LAK on r2SCAN geometries run on a-Ga2O3, O atom (bonded to 3 Ga; 3.17 Å from the defect) at interstitial H (charge +1; as a hydroxyl; nearest metals Ga at 2.4 Å, Ga at 2.6 Å, Ga at 2.6 Å, Ga at 3.1 Å and Ga at 3.4 Å) (remark: such values missed their lab check; a learned potential made the glass; includes a lasting rearrangement of the glass) finished: ¹⁷O quadrupole coupling C_Q (eQV_zz/h) = 4.67 MHz